## gas-phase reaction GaMe3(NH2Me) → GaMe3 + MeNH2
PBE0-D3(BJ) results
Ga-N distance to the leaving ligand in the reactant: 2.171 Å
total Wiberg-Mayer bond order to the leaving ligand: 0.39
relaxed force constant of the bond that breaks: 74 N/m
Bader charge on the leaving ligand in the reactant: 0.11 e
electronic dissociation energy to unrelaxed fragments: 101 kJ/mol

## the gas-phase reaction Ga(NMe2)3 → Ga(NMe2)2 + NMe2
PBE0-D3(BJ) results
Ga-N distance to the leaving ligand in the reactant: 1.816 Å
total Wiberg-Mayer bond order to the leaving ligand: 0.93
relaxed force constant of the bond that breaks: 361 N/m
Bader charge on the leaving ligand in the reactant: -0.56 e
electronic dissociation energy to unrelaxed fragments: 311 kJ/mol

## the gas-phase reaction GaMe2(NC4H8) → GaMe2 + NC4H8, NC4H8: pyrrolidino
PBE0-D3(BJ) results
Ga-N distance to the leaving ligand in the reactant: 1.820 Å
total Wiberg-Mayer bond order to the leaving ligand: 1.01
relaxed force constant of the bond that breaks: 352 N/m
Bader charge on the leaving ligand in the reactant: -0.56 e
electronic dissociation energy to unrelaxed fragments: 344 kJ/mol